Crystal, Space group, System, Functional, Theoretical band gap [eV]
(010)-oriented AsBa2NZn surface, #11, slab thickness = 8.3 Å, HSE06, 1.34
Sc2RhGeSi, C2/m, "(010) surface, 8.0 Å film", r2SCAN+SOC, 0.00
(11-20)-oriented Cu4Ga2ScZr surface, #187, slab thickness = 10.4 Å, LDA, 0.00
(11-20)-oriented Pb2SSnTe2 surface, #156, slab thickness = 4.4 Å, HISS, 1.98